Calculated properties

At the the study of adsorption in HSE06 (starting from r²SCAN's structures) level, Ni3In2Sb (0001) (No. 156) shows a HSE06-calculated hydrogen adsorption energy ΔE_H of -0.47 eV, a HSE06-calculated sulfur adsorption energy ΔE_S of -0.76 eV and an E_ads(H) − E_ads(S) (HSE06) of 0.30 eV.
According to the study of adsorption in HSE06 (starting from r²SCAN+rVV10's structures), K8FeSb7S16 (110) (No. 5) (slab: large) (remark: on one of two sides that nearly tie) has a HSE06-calculated hydrogen adsorption energy ΔE_H of -0.34 eV.
According to the study of adsorption in HSE06 (starting from r²SCAN's structures), ordered In0.75Al0.25N (010) (No. 8) (remark: at this coverage) has a HSE06-calculated hydrogen adsorption energy ΔE_H of -0.89 eV.
According to the study of adsorption in HSE06 (starting from r²SCAN's structures), Pd8Zr33N30 (001) (No. 2) has a HSE06-calculated hydrogen adsorption energy ΔE_H of -0.26 eV, an energy of adsorption of OH from the Heyd–Scuseria–Ernzerhof (HSE06) functional of 1.20 eV and a HSE06 adsorption energy difference E_ads(H) − E_ads(OH) of -1.45 eV.
According to the study of adsorption in HSE06 (starting from r²SCAN's structures), 2H-barium manganite (10-10) (No. 194) has a HSE06-calculated hydrogen adsorption energy ΔE_H of -0.49 eV.
At the the study of adsorption in HSE06 (starting from r²SCAN's structures) level, La6ZnSnN2 (100) (No. 225) shows a HSE06-calculated hydrogen adsorption energy ΔE_H of -0.98 eV, a HSE06-calculated nitrogen adsorption energy ΔE_N of -2.44 eV and an E_ads(H) − E_ads(N) (HSE06) of 1.46 eV.
According to the study of adsorption in HSE06 (starting from r²SCAN's structures), c-boron phosphide (110) (slab: large) has a HSE06-calculated hydrogen adsorption energy ΔE_H of -0.26 eV.
At the the study of adsorption in HSE06 (starting from r²SCAN's structures) level, the (0001) surface of NaNb4C2N3 (R-3m) shows a HSE06-calculated hydrogen adsorption energy ΔE_H of -0.63 eV, a HSE06-calculated chlorine adsorption energy ΔE_Cl of -1.91 eV and an E_ads(H) − E_ads(Cl) (HSE06) of 1.28 eV.
At the the study of adsorption in HSE06 (starting from r²SCAN's structures) level, Pt4SiAs5Se2 (001) (No. 4) shows a HSE06-calculated hydrogen adsorption energy ΔE_H of -0.61 eV, a HSE06-calculated sulfur adsorption energy ΔE_S of 0.39 eV and an E_ads(H) − E_ads(S) (HSE06) of -1.00 eV.
According to the study of adsorption in HSE06 (starting from r²SCAN's structures), ordered Hf0.5Ti0.5O2 (111) (No. 13) has a HSE06-calculated hydrogen adsorption energy ΔE_H of -0.04 eV.
At the the study of adsorption in HSE06 (starting from r²SCAN's structures) level, the (0001) surface of CdGeO3 ilmenite (R-3) (remark: at this coverage) shows a HSE06-calculated hydrogen adsorption energy ΔE_H of 0.45 eV.
At the the study of adsorption in HSE06 (starting from r²SCAN+rVV10's structures) level, the (010) surface of Bi3ScS6 (P21/c) (slab: large) shows a HSE06-calculated hydrogen adsorption energy ΔE_H of 0.15 eV.